* CaCuAl4 in Cmcm: DFT-r2SCAN interband contribution to ε_2 at 3 eV 17, interband contribution to ε_2 at 5 eV 4.4
* pyrite-type CuTe2: DFT-r2SCAN interband contribution to ε_2 at 3 eV 9.3, interband contribution to ε_2 at 5 eV 9.0
* Ti4Ta2Si3C3 in C2/c, monoclinic: DFT-r2SCAN interband contribution to ε_2 at 0.5 eV 26, interband contribution to ε_2 at 0.75 eV 24, interband contribution to ε_2 at 1 eV 23, interband contribution to ε_2 at 1.25 eV 22, interband contribution to ε_2 at 1.5 eV 26, interband contribution to ε_2 at 2 eV 16
* Rh2HfIn in I4/mmm, tetragonal: DFT-r2SCAN interband contribution to ε_2 at 0.5 eV 17, interband contribution to ε_2 at 0.75 eV 14, interband contribution to ε_2 at 1 eV 16, interband contribution to ε_2 at 1.25 eV 18, interband contribution to ε_2 at 1.5 eV 17, interband contribution to ε_2 at 2 eV 19
* SrCaCuGe2Si in Fmmm, orthorhombic: DFT-r2SCAN interband contribution to ε_2 at 3 eV 12, interband contribution to ε_2 at 5 eV 7.2
* Dy4Ni2InGe4 in C2/m, monoclinic: DFT-r2SCAN interband contribution to ε_2 at 0.5 eV 33, interband contribution to ε_2 at 0.75 eV 24, interband contribution to ε_2 at 1 eV 26, interband contribution to ε_2 at 1.25 eV 25, interband contribution to ε_2 at 1.5 eV 22, interband contribution to ε_2 at 2 eV 21
* Zr2TiN3 in I4/mmm, tetragonal: DFT-r2SCAN interband contribution to ε_2 at 3 eV 1.7, interband contribution to ε_2 at 5 eV 5.2
* Nb4Ni2N in Fd-3m, cubic: DFT-r2SCAN interband contribution to ε_2 at 0.5 eV 72, interband contribution to ε_2 at 0.75 eV 61, interband contribution to ε_2 at 1 eV 50, interband contribution to ε_2 at 1.25 eV 39, interband contribution to ε_2 at 1.5 eV 32, interband contribution to ε_2 at 2 eV 25
* YMn2P2 in I4/mmm, tetragonal: DFT-r2SCAN interband contribution to ε_2 at 3 eV 12, interband contribution to ε_2 at 5 eV 8.7
* MnRuPtZn in F-43m, cubic: DFT-r2SCAN interband contribution to ε_2 at 0.5 eV 57, interband contribution to ε_2 at 0.75 eV 48, interband contribution to ε_2 at 1 eV 43, interband contribution to ε_2 at 1.25 eV 40, interband contribution to ε_2 at 1.5 eV 31, interband contribution to ε_2 at 2 eV 26
* Pt2Ag8Au in C2/m: DFT-r2SCAN interband contribution to ε_2 at 3 eV 7.6, interband contribution to ε_2 at 5 eV 4.5
* Ba3Cu2Ag4 in C2/m, monoclinic: DFT-r2SCAN interband contribution to ε_2 at 3 eV 5.5, interband contribution to ε_2 at 5 eV 3.2
* La2Pt5Ga3 in Ibam, orthorhombic: DFT-r2SCAN interband contribution to ε_2 at 0.5 eV 96, interband contribution to ε_2 at 0.75 eV 53, interband contribution to ε_2 at 1 eV 39, interband contribution to ε_2 at 1.25 eV 30, interband contribution to ε_2 at 1.5 eV 23, interband contribution to ε_2 at 2 eV 13
* Sc3RuZn2 in P4/mmm, tetragonal: DFT-r2SCAN interband contribution to ε_2 at 3 eV 13, interband contribution to ε_2 at 5 eV 9.4
* Ni4Zn3 in R-3: DFT-r2SCAN interband contribution to ε_2 at 0.5 eV 77, interband contribution to ε_2 at 0.75 eV 59, interband contribution to ε_2 at 1 eV 37, interband contribution to ε_2 at 1.25 eV 33, interband contribution to ε_2 at 1.5 eV 24, interband contribution to ε_2 at 2 eV 16
* Ag3Ga6Al in P-3m1: DFT-r2SCAN interband contribution to ε_2 at 3 eV 11, interband contribution to ε_2 at 5 eV 2.4
* TiTa5C4 in C2/m, monoclinic: DFT-r2SCAN interband contribution to ε_2 at 3 eV 17, interband contribution to ε_2 at 5 eV 11
* YIr in Pnma: DFT-r2SCAN interband contribution to ε_2 at 3 eV 14, interband contribution to ε_2 at 5 eV 8.0
* Ba2TbReO6 in Fm-3m: DFT-r2SCAN interband contribution to ε_2 at 0.5 eV 0.50, interband contribution to ε_2 at 0.75 eV 0.04, interband contribution to ε_2 at 1 eV 0.05, interband contribution to ε_2 at 1.25 eV 3.7, interband contribution to ε_2 at 1.5 eV 6.8, interband contribution to ε_2 at 2 eV 0.02
* CaZrPt2As2 in P6_3/mmc, hexagonal: DFT-r2SCAN interband contribution to ε_2 at 0.5 eV 25, interband contribution to ε_2 at 0.75 eV 30, interband contribution to ε_2 at 1 eV 20, interband contribution to ε_2 at 1.25 eV 12, interband contribution to ε_2 at 1.5 eV 8.7, interband contribution to ε_2 at 2 eV 9.8
* Y2Ag2Au in I4/mmm: DFT-r2SCAN interband contribution to ε_2 at 3 eV 9.5, interband contribution to ε_2 at 5 eV 6.6
* La2Zn5Sn in Cmcm, orthorhombic: DFT-r2SCAN interband contribution to ε_2 at 0.5 eV 68, interband contribution to ε_2 at 0.75 eV 40, interband contribution to ε_2 at 1 eV 30, interband contribution to ε_2 at 1.25 eV 27, interband contribution to ε_2 at 1.5 eV 27, interband contribution to ε_2 at 2 eV 22
* Cu2Zn in Cmcm, orthorhombic: DFT-r2SCAN interband contribution to ε_2 at 0.5 eV 18, interband contribution to ε_2 at 0.75 eV 11, interband contribution to ε_2 at 1 eV 21, interband contribution to ε_2 at 1.25 eV 25, interband contribution to ε_2 at 1.5 eV 25, interband contribution to ε_2 at 2 eV 4.9
* Ga2BiAs in P-4m2, tetragonal: r2SCAN+rVV10 interband contribution to ε_2 at 0.5 eV 4.3, interband contribution to ε_2 at 0.75 eV 4.7, interband contribution to ε_2 at 1 eV 7.5, interband contribution to ε_2 at 1.25 eV 11, interband contribution to ε_2 at 1.5 eV 11, interband contribution to ε_2 at 2 eV 12
* Sc6GaAs2S3 in C2/m, monoclinic: DFT-r2SCAN interband contribution to ε_2 at 0.5 eV 27, interband contribution to ε_2 at 0.75 eV 17, interband contribution to ε_2 at 1 eV 16, interband contribution to ε_2 at 1.25 eV 14, interband contribution to ε_2 at 1.5 eV 12, interband contribution to ε_2 at 2 eV 11
* Y6Ir5 in Immm, orthorhombic: DFT-r2SCAN interband contribution to ε_2 at 0.5 eV 71, interband contribution to ε_2 at 0.75 eV 52, interband contribution to ε_2 at 1 eV 50, interband contribution to ε_2 at 1.25 eV 39, interband contribution to ε_2 at 1.5 eV 21, interband contribution to ε_2 at 2 eV 9.4
* Sc6RuCu5 in Cmmm: DFT-r2SCAN interband contribution to ε_2 at 0.5 eV 73, interband contribution to ε_2 at 0.75 eV 28, interband contribution to ε_2 at 1 eV 13, interband contribution to ε_2 at 1.25 eV 8.3, interband contribution to ε_2 at 1.5 eV 6.6, interband contribution to ε_2 at 2 eV 11
* CaPd2Ag in P4/mmm, tetragonal: DFT-r2SCAN interband contribution to ε_2 at 0.5 eV 0.00, interband contribution to ε_2 at 0.75 eV 0.04, interband contribution to ε_2 at 1 eV 7.5, interband contribution to ε_2 at 1.25 eV 14, interband contribution to ε_2 at 1.5 eV 24, interband contribution to ε_2 at 2 eV 14
* FeNi3 in I4/mmm, tetragonal: DFT-r2SCAN interband contribution to ε_2 at 0.5 eV 41, interband contribution to ε_2 at 0.75 eV 25, interband contribution to ε_2 at 1 eV 22, interband contribution to ε_2 at 1.25 eV 29, interband contribution to ε_2 at 1.5 eV 33, interband contribution to ε_2 at 2 eV 33
* Y3Cu2In3 in P-62m: DFT-r2SCAN interband contribution to ε_2 at 0.5 eV 37, interband contribution to ε_2 at 0.75 eV 19, interband contribution to ε_2 at 1 eV 29, interband contribution to ε_2 at 1.25 eV 33, interband contribution to ε_2 at 1.5 eV 27, interband contribution to ε_2 at 2 eV 14
* TiIn2 in P4/mmm, tetragonal: DFT-r2SCAN interband contribution to ε_2 at 0.5 eV 23, interband contribution to ε_2 at 0.75 eV 28, interband contribution to ε_2 at 1 eV 24, interband contribution to ε_2 at 1.25 eV 17, interband contribution to ε_2 at 1.5 eV 17, interband contribution to ε_2 at 2 eV 17
* SrZn2In5 in Immm, orthorhombic: DFT-r2SCAN interband contribution to ε_2 at 0.5 eV 76, interband contribution to ε_2 at 0.75 eV 95, interband contribution to ε_2 at 1 eV 82, interband contribution to ε_2 at 1.25 eV 63, interband contribution to ε_2 at 1.5 eV 50, interband contribution to ε_2 at 2 eV 28